Formula & Symmetry & Method & Average volume per atom [Å^3/atom] \\
\hline
LaZr2CoIr & Cmcm & BEEF-vdW & 21.9 \\
tetragonal TaAgZn$_{2}$ & P4mm, #99 & PBEsol & 15.3 \\
monoclinic ordered Ge$_{0.25}$Si$_{0.75}$ & C2/m, #12 & LDA & 20.1 \\
tetragonal Y$_{2}$AuCu & P4/mmm, #123 & PBEsol & 21.4 \\